Calculated properties

At the r2SCAN level, Rh₅ZnB₂ (Immm) shows an unscreened Drude plasma frequency ħω_p of 5.10 eV, a lowest principal unscreened plasma frequency of 3.86 eV, a lowest plasmon frequency of 23.20 eV, a −ε′/ε″ (633 nm) of 0.21, a solar absorptance of an opaque sample of 35 % and a daylight transmittance of a 10 nm film of 20 %.

At the r2SCAN level, Nb₃Mo (Fm-3m) shows an atomic volume of 17.3 Å3/atom.